First-principles data

Ir3Ni5 in P4/mmm, no. 123 by r²SCAN -> plasma frequency 5.97 eV, rms Fermi velocity 3.69 ×10⁵ m/s, resistivity times mean free path 6.31 ×10⁻¹⁶ Ω m², lowest plasma frequency 5.17 eV, highest plasma frequency 6.34 eV, resistivity times mean free path along best axis 5.52 ×10⁻¹⁶ Ω m²
CuMgNiF6 in P42nm by r2SCAN+U -> largest spin moment within a sphere 1.74 μB, mean spin splitting in the top 1 eV of filled states 0.035 eV, mean spin splitting in the bottom 1 eV of empty states 0.067 eV, best other order less best altermagnet 0.2 meV per magnetic atom